Simulation summary

an Zn atom inserted into amorphous Ru70Ta30 (initial guess: largest voids, structure relaxed, mean across sites) was studied in r²SCAN (remark: not checked against measurements; a learned potential made the glass), where its heat of solution relative to bulk Zn equals 0.11 eV.

An added As atom (bonded to 3 Si at 2.39 to 2.42 Å; 0.5 Å into the Si from the interface) at a Si dangling bond (backed by three Si, a model of the Pb1 centre) with As in place of the Si (charge 0; 0.5 Å into the Si from the interface) in a stack of SiO2 on Si(001) was studied in PBEsol ΔSCF on HSE06 geometries (remark: atoms' shifts narrowly missed their lab check; one small model of the interface), where its difference of the As 3d binding energy from that of gaseous AsH3 (the solid's counted from the valence band maximum of Si, and the gas's from the vacuum level) equals -7.80 eV.

Within r²SCAN, a Mg–F defect pair (Mg_Si–F_i) in 4H-SiC (4H polytype, charge 0, Cs symmetry, local vibrational mode: the 6th highest of 6, in a phonon gap) (remark: its lab check passed, but had no case like this) is found to have a harmonic wavenumber of 666 1/cm, a vibrational frequency in the harmonic approximation with magnesium-26 rather than magnesium-24 in the defect center of 660 1/cm and a harmonic LVM frequency ω with ¹³C instead of ¹²C at one C neighbor 1.45 Å from the defect F atom of 658 1/cm.

Within collision-limit rate theory on PBE0-D3(BJ)//ωB97X-D3(BJ), the gas-phase ligand exchange MoH(O)2Br + BH3 → MoH2(O)2 + BH2Br (remark: not checked against measurements; no saddle was found, and the real rate may be far lower; the pair may be trapped as a complex) is found to have a log10 rate constant (upper bound, cm3 molecule-1 s-1, 100 °C, high-P limit) of -18.1, a log10 rate constant (upper bound, cm3 molecule-1 s-1, 200 °C, high-P limit) of -16.2, a log10 rate constant (upper bound, cm3 molecule-1 s-1, 300 °C, high-P limit) of -14.9 and a log10 rate constant (upper bound, cm3 molecule-1 s-1, 400 °C, high-P limit) of -14.0.